Zn2Cd5STe6 (P1), neutral S_i, 28 atoms per supercell, pure elements as reference; AM05 (remark: doubtful: it includes the strain energy of another functional's geometry); formation enthalpy 1.01 eV
Hf3Zr3GaBi2 (P-62m), neutral Hf-on-Zr antisite, 27-atom cell, from the pure elements; DFT (PBEsol); formation enthalpy 0.40 eV
Sn3Nb2Zr3 (P6_3/mcm), neutral Sn_i, 32 atoms per supercell, pure elements as reference; TM (remark: doubtful: it includes the strain energy of another functional's geometry); formation enthalpy -0.33 eV
Ag3AuBa8 (R-3m), neutral V_Ba (next to 2 Ag and 1 Au), 24 atoms per supercell, pure elements as reference; AM05 (remark: doubtful: it includes the strain energy of another functional's geometry); formation enthalpy 2.02 eV
Sn3Pb4S5Se2 (Cm), neutral Li_i, 42 atoms per supercell, pure elements as reference; DFT-LDA (remark: doubtful: it includes the strain energy of another functional's geometry); formation enthalpy -0.69 eV
In4Ir2Y3 (P-6), neutral H_i, 27 atoms per supercell, pure elements as reference; r2SCAN meta-GGA; formation enthalpy -0.43 eV
Al8PAs5Sb2 (Cm), neutral V_As (site 4 of 5), 32 atoms per supercell, pure elements as reference; r2SCAN meta-GGA; formation enthalpy 4.19 eV
IrCu2Al9 (P4/mmm), neutral Cu vacancy, 48-atom cell, from the pure elements; r2SCAN+SOC (remark: doubtful: it includes the strain energy of another functional's geometry); formation enthalpy 0.76 eV